First-principles data

We ran r²SCAN on an interstitial H atom in 2H-WS2 (P6_3/mmc, no. 194) (2H polytype, at the measured lattice, charge -1) and found that its net atomic charge from Bader analysis for one S atom 1.5 Å from the center of the defect is -0.50 e, its mean Bader charge on 2 S atoms at 2.4 Å from the defect centre is -0.68 e, its mean Bader charge on 2 S atoms at 2.6 Å from the defect centre is -0.68 e, its net atomic charge from Bader analysis for one S atom 3.0 Å from the center of the defect is -0.68 e, its mean Bader charge on 2 W atoms at 3.1 Å from the defect centre is 1.31 e and its net atomic charge from Bader analysis for one W atom 3.5 Å from the center of the defect is 1.35 e.
We ran r²SCAN on a vacancy–O defect pair (V(Mo)–O(S)) in 2H-MoS2 (P6_3/mmc, no. 194) (2H polytype, at the measured lattice, charge -2) and found that its mean Bader charge on 2 S atoms at 3.3 Å from the defect centre is -0.68 e, its net atomic charge from Bader analysis for one S atom 3.4 Å from the center of the defect is -0.60 e, its partial charge q from Bader analysis of one Mo atom 3.4 Å away from the defect center, the lower in signed value of 2 types there is 1.19 e, its net Bader charge of one molybdenum atom located 3.4 Å from the center of the defect, for the higher-valued of 2 kinds of site there is 1.34 e, its mean Bader charge on 2 S atoms at 4.0 Å from the defect centre is -0.65 e and its partial charge q from Bader analysis of one Mo atom 4.2 Å away from the defect center, the lower in signed value of 2 types there is 1.21 e.
When an S atom (in C2H5S; bonded to C, and to 2 Hf of the surface) of reacted EtSH (split into C2H5S (on Hf) and H (on O)) on bare m-HfO2(001) surface (coverage 0.95 per nm²) is calculated with r2SCAN on r2SCAN+rVV10 geometries (remark: the surface is metastable, as it has a lower form; other products may be lower), the Bader effective charge of sulfur in the ground state is -0.65 e, the S Bader charge (core-hole state, incl. hole charge) is -0.39 e and the screening electrons gained by the adsorbate with the core hole (Bader count, which overstates charge transfer) is 0.33.
We ran r2SCAN on r2SCAN+rVV10 geometries on an S atom (in a molecule with no bond to the surface; bonded to H and C; accepting an H bond from O) of intact adsorbed PhSH on (101) face of alpha-cristobalite SiO2 carrying 4.9 hydroxyls per square nanometre as single silanols (coverage 0.61 per nm²) and found that its Bader effective charge of sulfur in the ground state is 0.07 e, its S Bader charge (core-hole state, incl. hole charge) is -0.01 e and its screening electrons gained by the adsorbate with the core hole (Bader count, which overstates charge transfer) is 0.08.
When S on Ru's site at the top of the slip by 1/3[-12-10] on (10-10) in Ru (P6_3/mmc, no. 194) is calculated with r²SCAN, the sulfur Bader net charge at the nearest site to the fault plane is -0.58 e, the d_NN(S), site closest to fault plane is 2.445 angstrom, the sulfur Bader net charge away from the fault (bulk-like site) is -0.56 e, the nearest-neighbor distance of S far from the fault is 2.358 angstrom and the relaxation volume at a bulk-like site far from the fault plane is 1.5 Å³.
We ran r²SCAN on diffusion of interstitial S in NiAl (Pm-3m, no. 221) (at the highest saddle for diffusion in three dimensions, S next to 2 Ni and 3 Al) and found that its Bader charge on S is -1.59 e and its sulfur atomic volume V from Bader partitioning is 16.8 Å³.
When S on Si's site at the triple Shockley stacking fault (5,3) on (0001) in SiC (P6_3mc, no. 186) (4H polytype, Zhdanov numbers counted towards the Si face, charge 0) is calculated with r2SCAN (VASP), the sulfur Bader net charge at the nearest site to the fault plane is 0.1 e, the minimum S–C separation for the site nearest the fault plane is 1.802 angstrom, the distance of the S atom from its nominal position when occupying the site nearest the fault plane is 0.54 angstrom, the sulfur Bader net charge away from the fault (bulk-like site) is 0.3 e, the distance from S to its nearest C neighbor in the bulk-like region far from the fault is 1.805 angstrom and the off-center displacement of S far from the fault is 0.25 angstrom.
We ran r2SCAN on r2SCAN+rVV10 geometries on an S atom (in CH3O3S, which has no bond to the surface; bonded to 3 O and C; accepting an H bond from O) of reacted MeSO3H (split into CH3O3S (with no bond to the surface) and H (on O)) on hydroxylated α-Al2O3 (0001) facet with bridge-bonded OH at a surface concentration of 15.3/nm² (coverage 0.73 per nm²) (remark: other products may be lower) and found that its Bader effective charge of sulfur in the ground state is 3.24 e, its S Bader charge (core-hole state, incl. hole charge) is 2.39 e and its screening electrons gained by the adsorbate with the core hole (Bader count, which overstates charge transfer) is 0.09.
We ran r²SCAN on cleavage through a sheet of S on Mo sites in the (110) plane of Mo (Im-3m, no. 229) (3.56 S per nm² or 1 per 4 primitive cells of the plane, neutral cell, cut between atomic planes 2.23 Å apart, with S in the crystal before cleaving) and found that its Bader charge on S is -1.00 e, its nearest S–Mo separation is 2.369 angstrom and its expansion perpendicular to the sheet is -0.09 angstrom.
We ran r2SCAN on r2SCAN+rVV10 geometries on an S atom (in F2S, which has no bond to the surface; bonded to 2 F) of reacted SF6 (split into F2S (with no bond to the surface) and 4 × F (on Ti)) on bare TiN(100) surface (coverage 0.86 per nm²) (remark: other products may be lower; a charge-transfer final state, so the main line may lie higher) and found that its S Bader charge (core-hole state, incl. hole charge) is 1.09 e and its screening electrons gained by the adsorbate with the core hole (Bader count, which overstates charge transfer) is 0.89.
We ran r2SCAN on r2SCAN+rVV10 geometries on an S atom (bonded to 4 F, and to 2 Rh of the surface) of intact adsorbed SF4 on pristine Rh(111) (coverage 1.01 per nm²) and found that its Bader effective charge of sulfur in the ground state is 1.94 e, its S Bader charge (core-hole state, incl. hole charge) is 1.34 e and its screening electrons gained by the adsorbate with the core hole (Bader count, which overstates charge transfer) is 1.02.
We ran r2SCAN on r2SCAN+rVV10 geometries on an S atom (bonded to H and C, and to Ir of the surface; donating an H bond to O) of intact adsorbed BuSH on 0.25 ML O(fcc)/Ir(111)-(2×2) (coverage 0.98 per nm²) and found that its Bader effective charge of sulfur in the ground state is 0.11 e, its S Bader charge (core-hole state, incl. hole charge) is -0.08 e and its screening electrons gained by the adsorbate with the core hole (Bader count, which overstates charge transfer) is 0.63.